Simulation summary

formula; symmetry; system; functional; density of electronic states g(E) within roughly 0.4 eV on either side of the Fermi level [states/eV per atom]
rock-salt GaTe; Fm-3m; Ni substituting for Ga, 1 in 16; r²SCAN; 0.391